Simulation summary

With r²SCAN+rVV10, we obtain for the etch step *RuO2 + *O → RuO3(g) (the Ru is an adatom, and takes O from the terrace) on Ru(0001) bearing 8.9 terrace O per nm² (in-plane supercell area: 1.01 nm2) (remark: not checked against measurements) an activation energy of 0.55 eV, a reverse activation barrier relative to the adsorbed products of 0.05 eV and an overall barrier height with desorption, max(E_j − E_i) for state j after state i of 4.19 eV.
With RPBE//rev-vdW-DF2, we obtain for CH₃NC(CH₃)NCH₂* on Al-terminated RuAl(100) (remark: the same calculation in rev-vdW-DF2 missed its lab check on binding energies) a Gibbs free energy change on adsorption (harmonic) at 200 °C and 10 Pa of -0.80 eV, a Gibbs free energy change on adsorption (harmonic) at 300 °C and 10 Pa of -0.49 eV and a Gibbs free energy change on adsorption (harmonic) at 400 °C and 10 Pa of -0.18 eV.
With r²SCAN+SOC, we obtain for Li₄RhH₅ (I4/mmm, no. 139) (cell and coordinates from the r²SCAN meta-GGA) a G/A (ballistic) across (001) of 0.420 ×10¹⁵ S/m², a G/A (ballistic) across (100) of 0.387 ×10¹⁵ S/m², a G/A (ballistic) across (110) of 0.364 ×10¹⁵ S/m², a G/A (ballistic) across (101) of 0.435 ×10¹⁵ S/m² and a G/A (ballistic) across (111) of 0.439 ×10¹⁵ S/m².
Calculations on CH₃-precovered Mo(110) (3.6 CH₃ per nm²) with adsorbed MoF₆ (periodic surface cell of 1.12 square nanometres) with rev-vdW-DF2 (remark: it may split as it lands) yield a shortest F–Mo bond length between adsorbate and surface of 2.11 angstrom and a d_max(Mo-F) within the adsorbate of 2.09 angstrom.
Calculations on the 12 O atoms (those within 4 Å of the defect) at interstitial H (charge -1; as H on metal; nearest metals In at 1.8 Å, In at 2.1 Å, Ga at 2.9 Å, In at 3.6 Å and In at 3.7 Å) in amorphous In-Ga-Zn oxide (In:Ga:Zn = 10:1:1) with DFT (r2SCAN) (remark: not checked against measurements; a learned potential made the glass; usually not the lowest form at this charge; without the cell's charged background, about 0.2 eV higher per unit of positive charge) yield a mean initial-state ΔE_B(O 1s) relative to the same atoms with no defect of -0.15 eV.
Calculations on the reaction cyclo[CH(SiCl)CHCHCHCH]* → cyclo[CH(Si)CHCHCHCH]* + Cl* on Si/Ti-terminated C54-TiSi2(131) (axes a < b < c) with harmonic transition-state theory on r²SCAN+rVV10//rev-vdW-DF2 (remark: the same calculation in rev-vdW-DF2 missed its lab check on barriers; the barrier may be too low, as DFT didn't follow the whole path) yield a decadic logarithm of the forward rate coefficient in s⁻¹ at 200 °C of 8.1, a decadic logarithm of the forward rate coefficient in s⁻¹ at 300 °C of 8.9, a decadic logarithm of the forward rate coefficient in s⁻¹ at 400 °C of 9.5 and a log10 of the reverse reaction rate per site in s⁻¹ at unit coverages and 300 °C of -1.1.
With DFT (r2SCAN), we obtain for fluorine interstitial at the coincident-site interface joining NiAl(110) to the Ta-terminated WC-type TaN(0001) face (one solute atom per 1.51 nm², with TaN strained 1.5% and -0.6% to fit a 13:20 surface-cell match at 16.1° rotation) (remark: this method missed its lab check; an idealized interface, with no sites tried inside the TaN; the host has moments that may be an artifact; the conductor would break within itself first) a Rice-Wang change in cleavage work per impurity atom (negative when embrittling), impurity left on the TaN side of the cleaved interface of -3.83 eV and a solute effect on work of separation, ΔW_sep per unit area, solute on the TaN cleavage surface of -0.41 J/m^2.
Calculations on AlMe2Cl adsorbed on hydroxylated monoclinic ZrO2(001), with 7.5 bridging OH per nm² (adsorbed as the whole molecule, 0.93 per square nanometre) with rev-vdW-DF2//r²SCAN+rVV10 (remark: not checked against measurements) yield an adsorption energy referenced to ½ [Me2AlCl]2 of -1.24 eV.
Calculations on a substitutional Cl impurity (ClC) in diamond (C) (q = -1, spin state 2S = 2) with hybrid DFT (HSE06) (remark: from a small supercell, whose images affect the defect strongly) yield a distance between Cl and its 2 nearest C neighbours of 1.71 angstrom, a Cl–C stretching force constant for the 2 nearest C neighbors of 8.1 eV/Å², a distance from Cl to each of its 3rd to 4th closest C neighbors of 2.06 angstrom and a Cl–C stretching force constant for the 3rd to 4th nearest C atoms of 10.3 eV/Å².
With hybrid DFT (HSE06), we obtain for N replacing O, plus added F, near the interface of an amorphous Al₂O₃ layer on amorphous InGaZnO₄ (6.5 Å into the a-InGaZnO₄ from interface 1) (remark: one site in one model; a metastable level; the glass itself may hold the carrier; includes a wider rearrangement of the stack; this method missed its lab check) a (+2/+1) charge transition level above the a-InGaZnO₄ VBM of 1.98 eV and a (+1/0) charge transition level above the a-InGaZnO₄ VBM of 2.07 eV.
Calculations on the gas-phase reaction [Ga(vinyl)3]2 → 2 Ga(vinyl)3 with CCSD(T)//PBE0-D3(BJ) (remark: not checked against measurements; the dimer is a loose pair) yield a heat of dissociation at 298 K of 61.5 kJ mol⁻¹.
With r²SCAN+rVV10, we obtain for scandium-doped GaN, hexagonal BN-like polymorph with planarity enforced, 41.7% cation-site doping (on a wurtzite-phase (0001) template at 0% epitaxial strain, single quasirandom Ga₂₈Sc₂₀N₄₈ supercell) (remark: not checked against measurements) a unit-cell dimension a of 3.333 angstrom and a c-axis lattice parameter of 4.775 angstrom.
With ωB97M-V//PBE0-D3(BJ), we obtain for the gas-phase reaction SeMe2 + H2O → SeMe(OH) + CH4 (remark: not checked against measurements) a reaction enthalpy at 298 K of 46.7 kJ mol⁻¹, a reaction Gibbs energy, Δ_rG, at T = 298 K and p = 1 bar of 46 kJ mol⁻¹, a reaction Gibbs energy, Δ_rG, at T = 500 K and p = 1 bar of 46 kJ mol⁻¹ and a reaction Gibbs energy, Δ_rG, at T = 700 K and p = 1 bar of 47 kJ mol⁻¹.
Calculations on an O atom (bonded to 1 In and 2 Ga; to 3 In and 1 Ga without the defect; 2.45 Å from the defect) at an O vacancy holding one H (charge -1; as H on metal; the missing O was bonded to 3 In and 1 Ga; nearest metals In at 1.7 Å, Ga at 2.2 Å, In at 2.2 Å, Ga at 2.5 Å and Ga at 3.5 Å) in amorphous indium gallium oxide with an atomic In:Ga ratio of 2:1 with DFT (r2SCAN) (remark: not checked against measurements; a learned potential made the glass; metals trap two of the electrons, and in HSE06 such forms are almost never as stable as charge +1; without the cell's charged background, about 0.2 eV higher per unit of positive charge; with the core hole its sign may differ) yield an initial-state contribution to the O 1s binding energy shift from the average over O atoms in the defect-free film of -0.32 eV and a defect-induced initial-state shift in the O 1s binding energy of the same atom of -0.19 eV.
Calculations on the SiHCl₃/Co(0001) adsorption system with RPBE//rev-vdW-DF2 (remark: the same calculation in rev-vdW-DF2 missed its lab check; some starts fell apart, so it may be short-lived) yield a binding energy to the surface (negative if bound) of 0.34 eV and a formation energy referenced to gas-phase HCl, SiH₄ and H₂ of -1.81 eV.
Calculations on the reaction cyclo[CH2CH2CH2CH2CH]* → cyclo[CH2CH2CH2CHCH]* + H* on Ni(111) with RPBE//rev-vdW-DF2 yield an activation barrier relative to the adsorbed reactant of 0.20 eV.